SCAN gives Ta2NbIr3Al3 in #38 (remark: doubtful: it includes the strain energy of another functional's geometry) a ΔHf of -0.81 eV atom⁻¹.